{"formula": "Ru in place of one Ni atom 1.4 Å below the Al-terminated NiAl(100) surface", "xc": "RPBE on rescaled rev-vdW-DF2 geometries", "remark": "the same calculation in rev-vdW-DF2 missed its lab check on pure metals", "segregation energy relative to the equivalent site 4.3 Å below the surface (negative if this site is favored) [eV]": -0.26}